First-principles data

With DD-PBE0 on r²SCAN geometries, we obtain for an additional cobalt atom in the amorphous Si₂N₂O matrix (charge state 0, averaged over cells) (remark: not checked against measurements; a learned potential made the glass; charge or spin leaves the guest in some cells; an electronic state is unsure; the guest binds to a flaw of the glass in some cells) a barrier to migrate 10 Å from its lowest site of 2.33 eV.
With PBEsol on r²SCAN geometries, we obtain for interstitial Ru in a-SiCN:H with 39 at.% H (charge state 0, averaged over cells) (remark: not checked against measurements; the glass is a bond-switching model; an electronic state is unsure; a saddle is unconfirmed; a lower path may be missing) a barrier to migrate 10 Å from its lowest site of 3.60 eV.
Calculations on a single Sn atom inserted into an organosilicate glass network (SiCOH) with a 2:3 ratio of methyl groups to Si atoms (charge state 0, averaged over cells) with PBEsol on r²SCAN geometries (remark: not checked against measurements; the glass is a bond-switching model) yield a barrier to migrate 10 Å from its lowest site of 1.97 eV.
Calculations on an extra Cu atom in amorphous Ta2O5 (charge +1, mean over cells) with HSE06 on r²SCAN geometries (remark: not checked against measurements; a learned potential made the glass) yield a barrier to migrate 10 Å from its lowest site of 0.87 eV.
Calculations on an extra Li atom in amorphous MgAl2O4 (charge +1, mean over cells) with HSE06 on r²SCAN geometries (remark: not checked against measurements; a learned potential made the glass) yield a barrier to migrate 10 Å from its lowest site of 1.61 eV.
With r²SCAN, we obtain for an additional aluminum atom in the amorphous Si₄O₅N₂ matrix (charge state +1, averaged over cells) (remark: not checked against measurements; a learned potential made the glass; a lower path may be missing) a barrier to migrate 10 Å from its lowest site of 3.63 eV.
With r²SCAN, we obtain for an extra In atom in borosilicate glass with four B to 15 Si (charge +1, mean over cells) (remark: not checked against measurements; the glass is a bond-switching model) a barrier to migrate 10 Å from its lowest site of 0.79 eV.
With r²SCAN+rVV10 on r²SCAN geometries, we obtain for an additional lithium atom in the amorphous Sc₂O₃ matrix (charge state +1, averaged over cells) (remark: not checked against measurements; a learned potential made the glass) a barrier to migrate 10 Å from its lowest site of 1.31 eV.
With r²SCAN+rVV10 on r²SCAN geometries, we obtain for an extra Ba atom in amorphous SiO2 (charge +2, mean over cells) (remark: not checked against measurements; a learned potential made the glass; a lower path may be missing) a barrier to migrate 10 Å from its lowest site of 1.48 eV.
With PBEsol on r²SCAN geometries, we obtain for an additional potassium atom in the amorphous Al₃O₃N matrix (charge state +1, averaged over cells) (remark: not checked against measurements; a learned potential made the glass; a lower path may be missing) a barrier to migrate 10 Å from its lowest site of 3.55 eV.
Calculations on an extra Na atom in amorphous Al2SiO5 (charge +1, mean over cells) with HSE06 on r²SCAN geometries (remark: not checked against measurements; a learned potential made the glass) yield a barrier to migrate 10 Å from its lowest site of 1.60 eV.
Calculations on an additional lithium atom in the amorphous CaMgSi₂O₆ matrix (charge state +1, averaged over cells) with r²SCAN+rVV10 on r²SCAN geometries (remark: not checked against measurements; a learned potential made the glass) yield a barrier to migrate 10 Å from its lowest site of 1.11 eV.
With PBEsol on r²SCAN geometries, we obtain for interstitial Mg in low-density vitreous SiO₂ (charge state +2, averaged over cells) (remark: not checked against measurements; the glass is a bond-switching model) a barrier to migrate 10 Å from its lowest site of 1.16 eV.